Simulation summary

Sc₄PdPt₂ (I4/mmm) was studied in DFT-PBEsol (remark: the magnetic order is undecided), where its maximum atomic magnetic moment μ_max equals 0.33 μB, its volume magnetization μ_0M equals 0.11 T, its absolute value of the spin polarization at E_F equals 0.00 % and its energy of the lowest non-ferromagnetic order relative to the ferromagnetic state equals 0.0 meV per magnetic atom. NiGeTeO₆ (P312) was studied in r2SCAN+U, where its maximum atomic magnetic moment μ_max equals 1.76 μB, its volume magnetization μ_0M equals 0.00 T and its energy of the lowest non-ferromagnetic order relative to the ferromagnetic state equals -6 meV per magnetic atom. Within r2SCAN+rVV10, Ni2CrS4 (Imma) is found to have a maximum atomic magnetic moment μ_max of 2.53 μB, a volume magnetization μ_0M of 0.23 T and an absolute value of the spin polarization at E_F of 66 %. Within DFT-r2SCAN, Sc₄Pb₂O (I4/mmm) is found to have a maximum atomic magnetic moment μ_max of 0.28 μB, a volume magnetization μ_0M of 0.14 T, an absolute value of the spin polarization at E_F of 47 % and an energy of the lowest non-ferromagnetic order relative to the ferromagnetic state of 21 meV per magnetic atom. Within DFT-r2SCAN, LaTc2Ge2 (I4/mmm) is found to have a maximum atomic magnetic moment μ_max of 1.03 μB, a volume magnetization μ_0M of 0.29 T, an absolute value of the spin polarization at E_F of 6 % and an energy of the lowest non-ferromagnetic order relative to the ferromagnetic state of 7 meV per magnetic atom. Mn₃FeGe₂ (Ibam) was studied in DFT-r2SCAN, where its maximum atomic magnetic moment μ_max equals 3.72 μB, its volume magnetization μ_0M equals 0.00 T, its absolute value of the spin polarization at E_F equals 0.00 % and its energy of the lowest non-ferromagnetic order relative to the ferromagnetic state equals -18 meV per magnetic atom. La2Rh (R-3m) was studied in DFT-r2SCAN (remark: the magnetic order is undecided), where its maximum atomic magnetic moment μ_max equals 0.04 μB, its volume magnetization μ_0M equals 0.05 T and its absolute value of the spin polarization at E_F equals 2 %. Mn₃FeP₄ (Pm) was studied in DFT-r2SCAN, where its maximum atomic magnetic moment μ_max equals 2.35 μB, its volume magnetization μ_0M equals 0.00 T, its absolute value of the spin polarization at E_F equals 0.00 % and its energy of the lowest non-ferromagnetic order relative to the ferromagnetic state equals -53 meV per magnetic atom. Fe₃Rh₂Ga₃ (R3m) was studied in DFT-r2SCAN (remark: the magnetic order is undecided), where its maximum atomic magnetic moment μ_max equals 3.10 μB, its volume magnetization μ_0M equals 0.00 T, its absolute value of the spin polarization at E_F equals 0.00 % and its energy of the lowest non-ferromagnetic order relative to the ferromagnetic state equals -1 meV per magnetic atom. Within DFT-PBEsol, Co3InSn2 (P6/mmm) (remark: the magnetic order is undecided) is found to have a maximum atomic magnetic moment μ_max of 0.30 μB, a volume magnetization μ_0M of 0.10 T, an absolute value of the spin polarization at E_F of 64 % and an energy of the lowest non-ferromagnetic order relative to the ferromagnetic state of 0.0 meV per magnetic atom. ZrFe₄Si₂ (Pnnm) was studied in DFT-r2SCAN, where its maximum atomic magnetic moment μ_max equals 2.58 μB, its volume magnetization μ_0M equals 1.15 T, its absolute value of the spin polarization at E_F equals 4 % and its energy of the lowest non-ferromagnetic order relative to the ferromagnetic state equals 4 meV per magnetic atom. Within DFT-r2SCAN, V₆Ga₂N (I4/mmm) is found to have a maximum atomic magnetic moment μ_max of 0.86 μB, a volume magnetization μ_0M of 0.00 T and an absolute value of the spin polarization at E_F of 0.00 %. Mn₂Fe₃Al₄ (I4/mmm) was studied in DFT-r2SCAN, where its maximum atomic magnetic moment μ_max equals 3.57 μB, its volume magnetization μ_0M equals 0.00 T, its absolute value of the spin polarization at E_F equals 0.00 % and its energy of the lowest non-ferromagnetic order relative to the ferromagnetic state equals -14 meV per magnetic atom. Within DFT-r2SCAN, Mn₆GeSi (P6̄m2) is found to have a maximum atomic magnetic moment μ_max of 3.52 μB, a volume magnetization μ_0M of 0.555 T, an absolute value of the spin polarization at E_F of 22 % and an energy of the lowest non-ferromagnetic order relative to the ferromagnetic state of -84 meV per magnetic atom. Within DFT-r2SCAN, YFe₂Si₂ (I4/mmm) is found to have a maximum atomic magnetic moment μ_max of 2.60 μB, a volume magnetization μ_0M of 0.75 T, an absolute value of the spin polarization at E_F of 14 % and an energy of the lowest non-ferromagnetic order relative to the ferromagnetic state of 37 meV per magnetic atom. Within DFT-r2SCAN, Mn₅B₃ (I4/mcm) is found to have a maximum atomic magnetic moment μ_max of 2.24 μB, a volume magnetization μ_0M of 1.38 T, an absolute value of the spin polarization at E_F of 35 % and an energy of the lowest non-ferromagnetic order relative to the ferromagnetic state of 56 meV per magnetic atom.